Calculated properties

We ran r²SCAN on beta-lutetium disilicate and found that its highest zone-centre line's slope with pressure is 4.97 cm⁻¹ per GPa, its highest zone-centre line's Grüneisen parameter is 0.70, its slope with pressure of the highest Raman-active line is 6.74 cm⁻¹ per GPa, its least Grüneisen parameter of a zone-centre line above 50 cm⁻¹ is -2.04, its bulk modulus under hydrostatic pressure is 157 GPa and its highest vibration at Γ, without the longitudinal shift is 1106 cm⁻¹.

We ran HSE06 on CsLaO12P4 [P2_1] and found that its theoretical band gap is 7.18 eV.